Simulation summary

Crystal & Symmetry & Case & Theory & Remark & Vertical PL energy, conduction band electron captured by the defect at q = +1 [eV] & E_opt (vertical), hole photoionization to the valence band from charge +1 [eV] \\
\hline
HfO2 & Pca21 & interstitial O, net spin 1 μB at charge +1 and 0 μB at charge 0 & HSE & one charge is never the lowest (negative U); such energies were too low in their lab check & 3.95 & 2.14 \\